DFT results

Q: What does rev-vdW-DF2 give for CH3CHCH adsorbed on N-terminated ε-TaN(10-11) (remark: this method missed its lab check)?
A: The formation energy (reference species: CH4(g), H2(g)) is 1.18 eV.

Q: What does r²SCAN-D4/SMD//B3LYP-D4 give for the aqueous cleavage of the B-O bond of B(OH)2-OSi(OH)3 (a cluster model of borosilicate glass) by H2SO4 (3 further explicit waters, etchant at 1 mol/L, its parts already together, an alternative to the lowest path found, associative path) (remark: this method missed its lab check)?
A: The ΔG‡ at 25 °C (maximum rise in G from the reactants or any prior minimum) is 55.7 kJ mol⁻¹.

Task: estimate the a collision-limit estimate on ωB97M(2)//PBE0-D3(BJ) result for the gas-phase reaction HfI(OMe)3 → HfI(OMe)2 + OMe (remark: not checked against measurements).
Answer: upper-bound log10 k(p→∞) at 200 °C, with k in s⁻¹ -35.6, upper-bound log10 k(p→∞) at 300 °C, with k in s⁻¹ -25.9 and upper-bound log10 k(p→∞) at 400 °C, with k in s⁻¹ -19.1

Q: What does r²SCAN+rVV10 give for the reaction Si-CH3 + H2 → Si-H + CH4 of one molecule with one Si-CH3 bond in p-OSG (SiCOH) with 2 CH3 per 3 Si (cell composition Si27C18O45H54) (at one 1.84 Å bond picked for a low transition state, with the attacked Si bonded to 3 O and 1 C, and the leaving C to 3 H and 1 Si at angles of 109°, 111° and 112° to the bond, before the molecule comes) (remark: the glass is a bond-switching model)?
A: The attacked-Si Bader charge is 3.15 e and the net atomic charge of the leaving C from Bader analysis is -0.78 e.

Q: What does r2SCAN give for Rh_Si in zinc-blende SiGe (an ordered alloy, in its lowest form at each charge) (remark: not checked against measurements)?
A: The relaxation volume in charge state +1 with the Fermi level at the valence band maximum is -0.7 Å^3, the Ω_rel for q = +1 with EF at the conduction-band minimum is -3.5 Å^3, the formation energy shift per percent of tensile biaxial (001) strain, q = +1, at EF = EV is 5 meV/% and the formation energy strain slope, uniaxial tension ∥ [110], q = +1, EF − E_VBM = 0 is 2 meV/%.

Task: estimate the PBE0-D3(BJ)//ωB97X-D3(BJ) result for the gas-phase dissociative ionization e⁻ + SiH(NH2)2 → Si(NH2)2 + H⁺ + 2 e⁻ (remark: not checked against measurements).
Answer: Eth (thermochemical, 0 K) 15.41 eV

Q: What does LC-ωPBE-D3(BJ)/SMD//B3LYP-D4 give for H3PO4-facilitated water attack on cluster-modeled SiO2 (Si(OSiH3)2Cl-OSiH3) with Si-O bond rupture in an aqueous medium (3 further explicit waters, etchant at 1 mol/L, associative path) (remark: this method missed its lab check; a structure keeps a stray imaginary mode)?
A: The G_rel of the 1st intermediate (adduct, T = 25 °C, referenced to separated reactants) is 42.1 kJ mol⁻¹.

Task: estimate the BEEF-vdW on rescaled rev-vdW-DF2 geometries result for stepped Ir(211) with one Ir atom at a depth of 0.7 Å replaced by Ag (remark: the same calculation in rev-vdW-DF2 missed its lab check on pure metals).
Answer: formation energy of substitutional Ag on the Ir site (referenced to the elemental solids) 0.24 eV and impurity segregation energy, E(this site) − E(same site type 4.6 Å deep) -1.41 eV